Calculated properties

Task: estimate the r2SCAN meta-GGA result for Ba3Dy4O9 [R32].
Answer: average atomic basin volume of barium from Bader analysis 25.5 Å^3, average atomic basin volume of dysprosium from Bader analysis 13.8 Å^3 and average atomic basin volume of oxygen from Bader analysis 15.6 Å^3

Task: estimate the r2SCAN meta-GGA result for KBaHg6 [P-6m2, no. 187].
Answer: interband ε2 at 3 eV 9.2 and interband ε2 at 5 eV 3.2

Task: estimate the r2SCAN+rVV10 result for PtCrSe4 [C2/m, no. 12].
Answer: net magnetic moment μ 0.00 μ_B/atom

Task: estimate the r2SCAN meta-GGA result for La3Pd4Ga7 [C2/m, no. 12].
Answer: La 5d PDOS per atom integrated over occupied states 2.2, barycentre of the filled part of the La 5d band referenced to the Fermi energy -2.65 eV, La 4f PDOS per atom integrated over occupied states 0.2, barycentre of the filled part of the La 4f band referenced to the Fermi energy -1.87 eV, Pd 4d PDOS per atom integrated over occupied states 9.2 and barycentre of the filled part of the Pd 4d band referenced to the Fermi energy -3.46 eV

Q: What does r2SCAN meta-GGA give for Co5Al [Cmmm]?
A: The incompressibility is 187 GPa.

Q: What does r2SCAN meta-GGA give for CrPd2Pt [I-4m2, no. 119]?
A: The net magnetic moment μ is 0.00 μ_B/atom.

Task: estimate the r2SCAN meta-GGA result for CaTi2SnO6 [Amm2, no. 38].
Answer: average volume per atom 12.8 A^3/atom

Q: What does r2SCAN meta-GGA give for Co2RuGa4 [I4/mmm]?
A: The unsigned quadrupole coupling constant (QCC) of Ru is 10.4 MHz, the highest Ru NQR frequency is 3.11 MHz, the electric field gradient (EFG) Vzz at gallium nuclei is 9.44 ×10²¹ V/m², the asymmetry parameter of the electric field gradient at Ga is 0.59, the unsigned quadrupole coupling constant (QCC) of Ga is 39.0 MHz and the highest Ga NQR frequency is 20.6 MHz.

Q: What does r2SCAN meta-GGA give for Mn2NiIr [I-4m2, no. 119]?
A: The average atomic basin volume of manganese from Bader analysis is 10.4 Å^3, the average atomic basin volume of nickel from Bader analysis is 12.0 Å^3 and the average atomic basin volume of iridium from Bader analysis is 19.0 Å^3.

Q: What does r2SCAN meta-GGA give for Mg8Ni2Ir [C2/m, no. 12]?
A: The formation enthalpy is -0.12 eV/atom.

Task: estimate the r2SCAN+SOC result for C13H15N3O3 [Cc, no. 9].
Answer: SOC-induced valence-band spin splitting 0.00 meV and conduction-band spin splitting 0.00 meV

Task: estimate the r2SCAN meta-GGA result for Mg2HfIn [P4/mmm, no. 123].
Answer: shear elastic modulus 49.1 GPa, Young's modulus 120 GPa, Poisson's ratio (μ) 0.23, crystallographic density Dx 6.75 g cm⁻³, incompressibility K 72.8 GPa and universal anisotropy 0.57